When TiRhNiCu (Pmmm) is calculated with HSE, the bulk elastic modulus is 203 GPa.
We ran GGA-PBEsol on Mo₂CGe (R3m, #160) and found that its bulk elastic modulus is 224 GPa.
We ran PET-OMat-S (machine-learned potential) on YAg₂Si₂ (I4/mmm, #139) and found that its bulk elastic modulus is 98 GPa.
We ran MACE-MPA-0 (machine-learned potential) on Ti₂PtRuSi₂ (Pmn2₁, #31) and found that its bulk elastic modulus is 193 GPa.
When Ti₂NbIn (P4/mmm, #123) is calculated with PET-OMat-S (machine-learned potential), the bulk elastic modulus is 103 GPa.
When Mg₂Cd₂SeTe₃ (Amm2, #38) is calculated with PET-MAD-S 1.6 (machine-learned potential), the bulk elastic modulus is 39 GPa.
When NbNiCo4 (F-43m) is calculated with r²SCAN (remark: doubtful), the bulk elastic modulus is 202 GPa.
When Na₄Br₃I (Pm3̄m, #221) is calculated with GGA-PBEsol, the bulk elastic modulus is 20 GPa.
We ran PET-OMat-S (machine-learned potential) on GaAl3As2Sb2 (P3m1) and found that its bulk elastic modulus is 53 GPa.
We ran HSE12s on ZnPdP (F4̄3m, #216) and found that its bulk elastic modulus is 116 GPa.
When Hf₂Ti₂Ru (R3̄m, #166) is calculated with MACE-MPA-0 (machine-learned potential), the bulk elastic modulus is 133 GPa.
When Cu₃In₂GaTe₆ (Cm, #8) is calculated with r²SCAN, the bulk elastic modulus is 49 GPa.
When Na₂Ga₂SeTe₃ (C2, #5) is calculated with SevenNet-l3i5 (machine-learned potential), the bulk elastic modulus is 21 GPa.
We ran PET-OMAD-S (machine-learned potential) on BaAg₂S₂ (I4/mmm, #139) and found that its bulk elastic modulus is 61 GPa.
When In₄Sb₃P (Cm, #8) is calculated with GGA-PBEsol, the bulk elastic modulus is 46 GPa.
We ran GGA-PBEsol on Cd₄Zn₂SSe₅ (P3m1, #156) and found that its bulk elastic modulus is 56 GPa.
When CaNiC (P4₂/mmc, #131) is calculated with GGA-PBEsol, the bulk elastic modulus is 103 GPa.
When Cu₄SnBi (F4̄3m, #216) is calculated with PET-MAD-S 1.6 (machine-learned potential), the bulk elastic modulus is 92 GPa.
We ran GGA-PBEsol on BaRhZn2 (R3m) and found that its bulk elastic modulus is 57 GPa.
When Cs2NiBr5 (I4mm) is calculated with SevenNet-l3i5 (machine-learned potential), the bulk elastic modulus is 11 GPa.
When Ba₂Zn₂PSbF₂ (P4mm, #99) is calculated with GGA-PBEsol, the bulk elastic modulus is 53 GPa.
When ZnSc₂InN (P4/mmm, #123) is calculated with MACE-MPA-0 (machine-learned potential), the bulk elastic modulus is 90 GPa.
We ran GGA-PBEsol on BaPBiO₆ (P312, #149) and found that its bulk elastic modulus is 100 GPa.
We ran GGA-PBEsol on Ba₆MgZnSe₈ (R32, #155) and found that its bulk elastic modulus is 38 GPa.
When ZrTeSe₄ (C2/m, #12) is calculated with rVV10, the bulk elastic modulus is 33 GPa.
When LaYGaGe (Amm2, #38) is calculated with MACE-MPA-0 (machine-learned potential), the bulk elastic modulus is 61 GPa.
When Na2AgCl3 (Immm) is calculated with GGA-PBEsol, the bulk elastic modulus is 33 GPa.
When Ru₄NiPd₃Si₄ (I4̄2m, #121) is calculated with r²SCAN (remark: doubtful: the cell is unstable against strain in DFT), the bulk elastic modulus is 200 GPa.
We ran GGA-PBEsol on Rb₂SiP₂ (Ibam, #72) and found that its bulk elastic modulus is 23 GPa.
We ran SOGGA on BaIrAsO₆ (P312, #149) and found that its bulk elastic modulus is 108 GPa.
We ran PET-OMat-S (machine-learned potential) on YLuZrP3 (Cmcm) and found that its bulk elastic modulus is 98 GPa.
When PbCaS₂ (R3̄m, #166) is calculated with MACE-MPA-0 (machine-learned potential), the bulk elastic modulus is 54 GPa.